Within B3LYP-D4/C-PCM with no outer waters, [Fe(NH3)3(H2O)3]²⁺(aq) (octahedral, quintet) is found to have a max. harmonic vib. freq. of 3834 cm^-1.